Computed values

Task: estimate the DFT-PBEsol result for In3YSb2Se6 (Cm) (remark: doubtful).
Answer: relative permittivity ε_r (electronic contribution, averaged over directions) 20.19 and static refractive index n(0) averaged over directions 4.493

Task: estimate the DFT-PBEsol result for ordered In0.2Al0.8Sb0.8P0.2 (Cm) (remark: doubtful).
Answer: relative permittivity ε_r (electronic contribution, averaged over directions) 12.50 and static refractive index n(0) averaged over directions 3.535

Q: What does DFT-r2SCAN give for Mg2SiO4 (I-42d)?
A: The relative permittivity ε_r (electronic contribution, averaged over directions) is 2.662, the static refractive index n(0) averaged over directions is 1.631 and the signed birefringence (n_ε − n_ω) is -0.009.
As measured, Mg2SiO4 (forsterite, Pnma) has a size of the birefringence of 0.035 (at 589 nm). As measured, Mg2SiO4 (olivine) has a refractive index of 1.651 (at 589 nm, mean index).

Q: What does DFT-PBEsol give for Cu3InRh2O6 (C2/m) (remark: doubtful)?
A: The relative permittivity ε_r (electronic contribution, averaged over directions) is 9.415 and the static refractive index n(0) averaged over directions is 3.068.

Task: estimate the r2SCAN+D3(BJ)-ATM result for RbKBr2F2 (Cmcm).
Answer: relative permittivity ε_r (electronic contribution, averaged over directions) 2.705 and static refractive index n(0) averaged over directions 1.645

Q: What does LDA+U give for HfTiSnO6 (P312)?
A: The relative permittivity ε_r (electronic contribution, averaged over directions) is 5.380, the static refractive index n(0) averaged over directions is 2.319 and the signed birefringence (n_ε − n_ω) is -0.216.

Q: What does DFT-PBEsol give for ordered SnSe0.75S0.25 (Cm) (remark: doubtful)?
A: The relative permittivity ε_r (electronic contribution, averaged over directions) is 10.92 and the static refractive index n(0) averaged over directions is 3.305.

Task: estimate the r2SCAN+D3(BJ) result for Ag3Au3TaNbS8 (C222).
Answer: relative permittivity ε_r (electronic contribution, averaged over directions) 5.630 and static refractive index n(0) averaged over directions 2.373

Q: What does r2SCAN+D3(BJ)-ATM give for Ca2MgTeS2 (C2/c)?
A: The relative permittivity ε_r (electronic contribution, averaged over directions) is 5.274 and the static refractive index n(0) averaged over directions is 2.296.

Q: What does DFT-PBEsol give for ordered Mg0.75Zn0.25Se0.5Te0.5 (C2)?
A: The relative permittivity ε_r (electronic contribution, averaged over directions) is 5.905 and the static refractive index n(0) averaged over directions is 2.430.

Q: What does DFT-PBEsol give for Ba3Zr2PbO9 (P-3m1) (biaxially strained by -1.5% in the (0001) plane)?
A: The relative permittivity ε_r (electronic contribution, averaged over directions) is 5.064, the static refractive index n(0) averaged over directions is 2.250 and the signed birefringence (n_ε − n_ω) is 0.018.

Q: What does DFT-r2SCAN give for BeMg3SeTeS2 (Cm)?
A: The relative permittivity ε_r (electronic contribution, averaged over directions) is 4.577 and the static refractive index n(0) averaged over directions is 2.139.

Task: estimate the DFT-PBEsol result for ordered LiTlS0.5Se1.5 (C2) (remark: doubtful).
Answer: relative permittivity ε_r (electronic contribution, averaged over directions) 7.805 and static refractive index n(0) averaged over directions 2.794

Task: estimate the DFT-r2SCAN result for NaAgCdGeSe4 (I-4) (remark: doubtful).
Answer: relative permittivity ε_r (electronic contribution, averaged over directions) 6.198 and static refractive index n(0) averaged over directions 2.490

Task: estimate the HLE16 result for Al2BPAs2 (P3m1) (remark: doubtful).
Answer: relative permittivity ε_r (electronic contribution, averaged over directions) 8.727 and static refractive index n(0) averaged over directions 2.954

Task: estimate the DFT-r2SCAN result for CsYLuF7 (Amm2) (same cell size and shape as CsLuScF7).
Answer: relative permittivity ε_r (electronic contribution, averaged over directions) 2.301 and static refractive index n(0) averaged over directions 1.517